Computed values

β-cristobalite-type GeO2 (I-42d, #122), biaxially strained by +3% in the (001) plane / DFT (PBEsol) / strain energy: 2.489 meV atom⁻¹ / average in-plane normal stress (+ tensile, − compressive): 0.991 GPa